DFT (PBEsol) gives tetragonal zinc silicate [I4̄2d] a formation energy of -2.1 eV/atom. Measurements on Zn2SiO4 (willemite, R-3) find a formation enthalpy of -2.423 eV/atom (298 K).
r2SCAN meta-GGA predicts that Sr4CaSi2 [Pnma] (no spin) has a formation energy of -0.2 eV/atom.
r2SCAN meta-GGA predicts that Ti2Sn [P63/mmc] has a formation energy of -0.4 eV/atom.
r2SCAN meta-GGA predicts that orthorhombic N5 Sc1 Zr3 [Pbam] has a formation energy of -1.8 eV/atom.
r2SCAN+U predicts that orthorhombic Mg3 O5 V2 [Immm] has a formation energy of -2.7 eV/atom.
r2SCAN meta-GGA predicts that tetragonal Eu2 Se5 Y2 [I4/mmm] has a formation energy of -2.1 eV/atom.
r2SCAN meta-GGA gives cubic Rh1 Sb1 Sc2 [Fm3̄m] a formation energy of -0.8 eV/atom.
r2SCAN meta-GGA gives hexagonal N3 P1 Zn2 [P6₃mc] a formation energy of -0.5 eV/atom.
r2SCAN meta-GGA gives InIrO [P-1] a formation energy of -1.0 eV/atom.
r2SCAN+rVV10 predicts that Pb3ZrO5 [I4mm] has a formation energy of -2.0 eV/atom.
r2SCAN meta-GGA predicts that orthorhombic Ga2 O6 Si1 Zn1 [Pbcm] has a formation energy of -2.3 eV/atom.
r2SCAN meta-GGA gives tetragonal Be1 Cd2 O3 [P4̄2₁m] a formation energy of -1.7 eV/atom.
HSE06 hybrid DFT gives tetragonal F2 Fe2 O5 Sr3 [I4/mmm] a formation energy of -2.7 eV/atom.
r2SCAN meta-GGA predicts that rhombohedral Ca1 H6 Y3 [R3̄m] has a formation energy of -0.7 eV/atom.
r2SCAN+rVV10 predicts that BiSc2Se5 [R-3m] has a formation energy of -1.2 eV/atom.
r2SCAN+rVV10 predicts that orthorhombic molybdenum difluoride dioxide [Pmn2₁] (no spin) has a formation energy of -2.4 eV/atom. Measurements on MoO2F2 (phase not stated) find a formation enthalpy of -1200 kJ/mol (298 K).
r2SCAN+rVV10 gives orthorhombic La2 Mg1 Sn1 Te6 [Pmm2] a formation energy of -1.2 eV/atom.
r2SCAN meta-GGA gives tetragonal Al2 Mn2 Th1 [I4/mmm] a formation energy of -0.3 eV/atom.
r2SCAN+rVV10 predicts that orthorhombic O5 Se1 Zr3 [Pmmn] has a formation energy of -3.4 eV/atom.
r2SCAN meta-GGA predicts that MnP-type VAs [Pnma] (no spin) has a formation energy of -0.6 eV/atom.
r2SCAN+rVV10 gives trigonal In2 O2 Sn1 [P3̄] a formation energy of -1.2 eV/atom.
r2SCAN meta-GGA predicts that orthorhombic B3 Co1 Fe2 Ni3 [Fmmm] has a formation energy of -0.2 eV/atom.
r2SCAN+rVV10 gives monoclinic Cd2 Hg3 Te5 [C2] a formation energy of -0.3 eV/atom.
r2SCAN meta-GGA gives orthorhombic Ga1 Mg1 O4 Y1 [Pnma] a formation energy of -3.0 eV/atom.